Q: What does r²SCAN give for YHfPt4Zn2 (P-6m2, No. 187)?
A: The density of states within about 0.2 eV of the Fermi level is 0.371 states/eV per atom.

Q: What does HSE give for TaTiN2 (Pmn21, No. 31) (with the lattice vectors of TaWN2)?
A: The density of states within about 0.2 eV of the Fermi level is 0.365 states/eV per atom.

Q: What does vdW-DF2 give for ZrMo2N (P4/nmm, No. 129)?
A: The density of states within about 0.2 eV of the Fermi level is 0.554 states/eV per atom.

Task: estimate the GGA-PBEsol result for VRhSb (F-43m, No. 216) (at 5 GPa).
Answer: density of states within about 0.2 eV of the Fermi level 0.871 states/eV per atom, mean Fermi velocity 1.746 10⁵ m/s, spin polarisation near the Fermi level 99.01 % and largest spin moment on one atom 1.079 μB

Task: estimate the r2SCAN+rVV10 result for VNiPt2 (P4/mmm, No. 123).
Answer: density of states within about 0.2 eV of the Fermi level 0.857 states/eV per atom, mean Fermi velocity 2.695 10⁵ m/s, spin polarisation near the Fermi level 87.85 % and largest spin moment on one atom 1.611 μB

Q: What does HSE give for BaZnGa3 (I-4m2, No. 119)?
A: The density of states within about 0.2 eV of the Fermi level is 0.290 states/eV per atom.

Task: estimate the HSE result for CrRh4 (I4/mmm, No. 139).
Answer: density of states within about 0.2 eV of the Fermi level 0.703 states/eV per atom

Q: What does r2SCAN+rVV10 give for YNi (Pm-3m, No. 221) (with the lattice vectors of YPt)?
A: The density of states within about 0.2 eV of the Fermi level is 0.707 states/eV per atom, the mean Fermi velocity is 6.085 10⁵ m/s, the largest spin moment on one atom is 0.000 μB, the Drude plasma energy (mean over directions) is 5.894 eV and the resistivity times mean free path, ρλ (mean over directions) is 8.867 10⁻¹⁶ Ω m².